DFT results

We ran HSE06 on a silicon dangling bond (three oxygen neighbors) with added fluorine near the interface between SiO2 and the polar faces of 4H-SiC (d = 4.6 Å into a-SiO2 from interface 1, 4H-SiC(0001) Si face / a-SiO2) (remark: one site in one model; the site was built around H, so may be tight; a lower structure may be missing; not checked against measurements) and found that its binding energy of F relative to a free F atom (positive if bound), charge state 0 before and after binding is 6.89 eV, its fluorine binding energy referenced to the isolated atom (εF = E_VBM of 4H-SiC, positive if favorable) is 4.83 eV, its F binding energy relative to the gas-phase atom (positive when bound, EF midway between the VBM and CBM of 4H-SiC) is 6.40 eV and its energy released on binding a free F atom with the Fermi level at the bottom of the 4H-SiC conduction band is 6.87 eV. We ran HISS on an O vacancy with added F near the interface of amorphous HfO2 on amorphous InGaZnO4 (1.0 Å into the amorphous InGaZnO4 from interface 1) (remark: one site in one model; includes a wider rearrangement of the stack; a lower structure may be missing; not checked against measurements) and found that its energy gain on capture of a free F atom (positive if bound), Fermi level at the a-InGaZnO4 valence band maximum is 1.40 eV, its binding energy Eb referenced to an isolated F atom, positive for a bound state, for the Fermi level at the middle of the amorphous InGaZnO4 band gap is 3.18 eV and its binding energy of F relative to a free F atom (positive if bound), Fermi level at the CBM of amorphous InGaZnO4 is 4.96 eV. When an As dangling bond (backed by one Al, one Ga and one In) with added F near the interface of Al2O3 on As-terminated In0.5Ga0.5As(001) (In0.5Ga0.5As side of interface 2 with Al2O3 (lower In0.5Ga0.5As(001) face, As-terminated), distance 0.8 Å) is calculated with HSE06 (remark: one site in one model; the carrier is trapped on other atoms nearby; the site was built around H, so may be tight; a lower structure may be missing; a nearby site is lower; a lower state of another sort isn't counted; not checked against measurements), the binding energy of F relative to a free F atom (positive if bound), charge state 0 before and after binding is 3.56 eV. When aluminum on gallium's site with extra fluorine near the interface of amorphous SiO2 on amorphous InGaZnO4, model 2 (2.3 Å deep in a-InGaZnO4, measured from interface 1) is calculated with HISS (remark: one site in one model; includes a wider rearrangement of the stack; its depth differs with its charge; not checked against measurements), the energy gain on capture of a free F atom (positive if bound), Fermi level at the a-InGaZnO4 valence band maximum is 5.53 eV. When a regular Si-Si bond with added F near the interface of SiO2 on Si(001) (0.2 Å deep in a-SiO2, measured from interface 2) is calculated with HISS (remark: one site in one model; the passivant doesn't stay bonded at the defect; not checked against measurements), the binding energy of F relative to a free F atom (positive if bound), charge state 0 before and after binding is 3.31 eV and the binding energy referenced to a single F atom in vacuum (n-type limit with EF at the Si CBM, positive for exothermic binding) is 4.01 eV. We ran HSE06 on F-decorated O vacancy near the interface of amorphous HfO2 on amorphous In3GaZn2O8 (6.4 Å deep in a-In3GaZn2O8, measured from interface 1) (remark: one site in one model; a lower structure may be missing; not checked against measurements) and found that its energy gain on capture of a free F atom (positive if bound), Fermi level at the a-In3GaZn2O8 valence band maximum is 2.04 eV, its binding energy Eb referenced to an isolated F atom, positive for a bound state, for the Fermi level at the middle of the amorphous In3GaZn2O8 band gap is 3.17 eV and its binding energy of F relative to a free F atom (positive if bound), Fermi level at the CBM of amorphous In3GaZn2O8 is 4.31 eV. We ran HSE06 on C on O's site with added F near the interface of amorphous Al2O3 on amorphous InGaZnO4 (6.3 Å into the amorphous InGaZnO4 from interface 2) (remark: one site in one model; includes a wider rearrangement of the stack; an unsure charge correction; not checked against measurements) and found that its binding energy of F relative to a free F atom (positive if bound), charge state +4 before and after binding is 5.26 eV, its energy gain on capture of a free F atom (positive if bound), Fermi level at the a-InGaZnO4 valence band maximum is 5.26 eV, its binding energy Eb referenced to an isolated F atom, positive for a bound state, for the Fermi level at the middle of the amorphous InGaZnO4 band gap is 5.26 eV and its binding energy of F relative to a free F atom (positive if bound), Fermi level at the CBM of amorphous InGaZnO4 is 6.44 eV. We ran r2SCAN on F-decorated O vacancy near the interface of amorphous Al2O3 on amorphous SiO2 (0.6 Å deep in a-Al2O3, measured from interface 1) (remark: one site in one model; includes a wider rearrangement of the stack; an unsure charge correction; not checked against measurements) and found that its binding energy of F relative to a free F atom (positive if bound), charge state +1 before and after binding is 7.30 eV and its binding energy Eb referenced to an isolated F atom, positive for a bound state, for the Fermi level at the middle of the amorphous Al2O3 band gap is 6.37 eV. When F-decorated O vacancy near the interface of amorphous HfO2 on amorphous InGaZn4O7 (6.7 Å deep in a-InGaZn4O7, measured from interface 1) is calculated with HSE06 (remark: one site in one model; a lower structure may be missing; not checked against measurements), the energy gain on capture of a free F atom (positive if bound), Fermi level at the a-InGaZn4O7 valence band maximum is 1.81 eV, the binding energy Eb referenced to an isolated F atom, positive for a bound state, for the Fermi level at the middle of the amorphous InGaZn4O7 band gap is 3.05 eV and the binding energy of F relative to a free F atom (positive if bound), Fermi level at the CBM of amorphous InGaZn4O7 is 4.28 eV. When an N vacancy with added F near the interface of pseudomorphic Al0.25Ga0.75N on GaN(0001) (1.6 Å into the GaN from interface 1, the Ga face, (0001), of GaN against Al0.25Ga0.75N) is calculated with r2SCAN (remark: one site in one model; not checked against measurements), the binding energy of F relative to a free F atom (positive if bound), charge state +2 before and after binding is 6.45 eV, the binding energy of F relative to a free F atom (positive if bound), charge state +1 before and after binding is 4.04 eV, the binding energy of F relative to a free F atom (positive if bound), charge state 0 before and after binding is 4.57 eV, the energy released on binding a free F atom when EF lies at the top of the GaN valence band is 6.33 eV, the energy released on binding a free F atom with the Fermi level in the middle of the GaN band gap is 5.15 eV and the energy released on binding a free F atom with the Fermi level at the bottom of the GaN conduction band is 4.52 eV.